Calculated properties

| Compound | Space group | Functional | Remark | Energy of mixing from Hf2TiS4Se2 and Zr2TiS4Se2 in the Cm structure [meV/atom] |
|---|---|---|---|---|
| HfZrTiS4Se2 | Cm | LDA | doubtful: it includes the strain energy of another functional's geometry | -1.264 |